Computed values

Formula & Case & Functional & Remark & Result \\
\hline
θ-TaN(0001), with a full layer of NH in the places of the next N & reaction N-H* + MoO2Cl2 → N-MoOCl2(OH)*, 0.89 nm² cell & r²SCAN+rVV10 & not checked against measurements; a structure isn't fully relaxed; its electronic state is in doubt & ΔE, separated reactants → adsorbed products, annealed surface -1.59 eV \\
β-Si₃N₄(0001) with Si-H and NH surface densities of 6.0 and 6.0 nm⁻² & reaction Ru(tmm)(CO)3 → Ru(tmm)(CO)2* + CO (Ru(tmm)(CO)3 = tricarbonyl(trimethylenemethane)ruthenium), 1.50 nm² cell & rev-vdW-DF2//r²SCAN+rVV10 & not checked against measurements & net reaction energy with reactants and products at infinite separation 1.14 eV \\
clean (110) facet of Ta & reaction RuO4 → Ru* + O* + O* + O* + O* (in which further bonds part too), 1.23 nm² cell & r²SCAN+rVV10 & not checked against measurements; other bonds change too & E(adsorbed products) − E(separated reactants) -17.40 eV \\
amorphous WO₃ surface bearing 4.1 OH groups per square nanometer, a model of the native oxide on W metal & reaction C4H10O3P* + H2 → BuPO3H2 + H* at a full inhibitor layer of butylphosphonic acid (bound by BuPO3H2 + OH* → PC4H10O3* + H2O; 1.4 per nm²), 1.46 nm² cell & HSE06-D3(BJ)//r²SCAN+rVV10 & r2SCAN+rVV10 missed its lab check on layers' densities and losses; one patch of a glass that a learned potential made & E(adsorbed products) − E(separated reactants) 0.94 eV \\
hydroxylated hexagonal La2O3(0001), with 10.0 OH per nm² & reaction O-H* + HfCp(NMe2)3 → O-Hf(C5H5)(NMe2)2* + HNMe2 (HfCp(NMe2)3 = (cyclopentadienyl)tris(dimethylamido)hafnium), 1.20 nm² cell & HSE06-D3(BJ)//r²SCAN+rVV10 & not checked against measurements; the slab has a lower form; the surface has many forms, and lower ones may exist & E(adsorbed products) − E(separated reactants) -2.19 eV; net reaction energy with reactants and products at infinite separation -2.04 eV; desorption energy of the gaseous by-product 0.15 eV \\
bare Rh(111) & reaction MoO2Cl2 → MoOCl2* + O*, 0.99 nm² cell & rev-vdW-DF2//r²SCAN+rVV10 & not checked against measurements; its electronic state is in doubt; r2SCAN+rVV10's magnetism here may be an artefact & E(adsorbed products) − E(separated reactants) -1.46 eV \\
4H-SiC(0001), with one H on each top Si atom & reaction Ru(dmbd)(CO)3 → Ru(dmbd)(CO)2* + CO (Ru(dmbd)(CO)3 = tricarbonyl(2,3-dimethylbutadiene)ruthenium), 0.98 nm² cell & ωB97M-V//r²SCAN+rVV10 & not checked against measurements; on the hexagonally stacked one of this polytype's two terraces & E(adsorbed products) − E(separated reactants) 0.71 eV; net reaction energy with reactants and products at infinite separation 0.85 eV; desorption energy of the gaseous by-product 0.13 eV \\
amorphous SiO₂ with 4.1×10¹⁴ OH/cm² & reaction [C8H18O3P]* + Mo(CO)6 → [C8H18O3P]Mo(CO)5* + CO at a full inhibitor layer of octylphosphonic acid (bound by OctPO3H2 + OH* → PC8H18O3* + H2O; 4.1 per nm²), 1.45 nm² cell & optB88-vdW//r²SCAN+rVV10 & not checked against measurements; one patch of a glass that a learned potential made; the slab has a lower form & E(adsorbed products) − E(separated reactants) 2.51 eV; net reaction energy with reactants and products at infinite separation 2.23 eV \\
amorphous HfO2 with 6.7 OH per nm² & reaction O-H* + Hf(NO3)4 → O-Hf(NO3)3* + HNO3 at a full inhibitor layer of aniline (bound by aniline + OH* → C6H6N* + H2O; 4.2 per nm²), 1.19 nm² cell & rev-vdW-DF2//r²SCAN+rVV10 & not checked against measurements; a surface atom is drawn up, over an unknown barrier; one patch of a glass that a learned potential made & net reaction energy with reactants and products at infinite separation 2.16 eV \\
clean TiN (100) facet & reaction [C6H6N]* + Mo(MeCp)(CO)2(NO) → [C6H6N]Mo(MeCp)(CO)(NO)* + CO (Mo(MeCp)(CO)2(NO) = dicarbonyl(methylcyclopentadienyl)(nitrosyl)molybdenum) at a full inhibitor layer of aniline (bound by aniline → C6H6N* + ½ H2; 4.5 per nm²), less one molecule per cell,, 1.78 nm² cell & r²SCAN+rVV10 & not checked against measurements & E(adsorbed products) − E(separated reactants) 0.70 eV; net reaction energy with reactants and products at infinite separation 0.97 eV \\
amorphous Al₂O₃ with 7.2×10¹⁴ OH/cm² & reaction O-H* + MoO2(acac)2 → O-MoO2(acac)* + Hacac (MoO2(acac)2 = bis(acetylacetonato)dioxomolybdenum) at a full inhibitor layer of bis(dimethylamino)dimethylsilane (bound by SiMe2(NMe2)2 + H* → SiC4H12N* + C2H7N; 1.8 per nm²), less one molecule per cell,, 1.11 nm² cell & ωB97M-V//r²SCAN+rVV10 & not checked against measurements; one patch of a glass that a learned potential made; the slab has a lower form & E(adsorbed products) − E(separated reactants) -1.65 eV; net reaction energy with reactants and products at infinite separation -0.74 eV \\
Si0.5Ge0.5(100), with OH on each dimer's Si and H on its Ge, on alternate sides of the row & reaction O-[C3H9Si]* + HfCl4 → O-HfCl3* + [C3H9Si]Cl at a full inhibitor layer of (dimethylamino)trimethylsilane (bound by SiMe3(NMe2) + H* → SiC3H9* + C2H7N; 3.3 per nm²), 1.22 nm² cell & ωB97M-V//r²SCAN+rVV10 & not checked against measurements; one random arrangement of the alloy & E(adsorbed products) − E(separated reactants) 1.56 eV; net reaction energy with reactants and products at infinite separation 0.16 eV \\
wurtzite-structure (B4) CoO(0001) with 5.7 bridging OH per nm², standing in for the native oxide of cobalt & reaction O-[C3H9Si]* + HfCl4 → O-HfCl3* + [C3H9Si]Cl at a full inhibitor layer of (dimethylamino)trimethylsilane (bound by SiMe3(NMe2) + H* → SiC3H9* + C2H7N; 2.8 per nm²), 1.40 nm² cell & HSE06-D3(BJ)//r²SCAN+rVV10 & not checked against measurements; other bonds change too & net reaction energy with reactants and products at infinite separation -1.42 eV \\
amorphous MoO3 with 4.1 OH per nm² (a model of molybdenum's native oxide), carrying the product of O-H* + Ru(C6H6)(chd) → O-Ru(C6H6)(chd·H)* & reaction Ru(C6H6)(chd·H)* + H2 → RuH(C6H6)* + chd·H2, 1.46 nm² cell & r²SCAN+rVV10 & not checked against measurements; one patch of a glass that a learned potential made; the precursor's own reaction is doubtful & E(adsorbed products) − E(separated reactants) 1.15 eV; net reaction energy with reactants and products at infinite separation 1.98 eV; ΔE, separated reactants → separated products, annealed surface 1.51 eV; desorption energy of the gaseous by-product 0.83 eV \\
clean (0001) facet of Ru & reaction Hf(NMe2)4 → C8H23HfN4* + H* (by C-H scission; Hf(NMe2)4 = tetrakis(dimethylamido)hafnium) at a full inhibitor layer of pentanenitrile (bound by BuCN → C5H8N* + ½ H2; 2.5 per nm²), less one molecule per cell,, 1.57 nm² cell & r²SCAN+rVV10 & not checked against measurements; no path to this product was searched & E(adsorbed products) − E(separated reactants) -2.41 eV \\
hydroxylated monoclinic ZrO2(-111), with 4.5 bridging OH per nm², carrying the product of O-H* + Mo(MeCp)(CO)2(NO) → O-Mo(CO)2(NO)* + MeCpH & reaction Mo(CO)2(NO)* + H2 → Mo(CO)(NO)(H2)* + CO (with further changes of bonds, with the co-reactant's H-H bond parted), 1.33 nm² cell & ωB97M-V//r²SCAN+rVV10 & not checked against measurements; other bonds change too; the reference surface relaxed to a lower form & net reaction energy with reactants and products at infinite separation 0.78 eV; desorption energy of the gaseous by-product 0.20 eV \\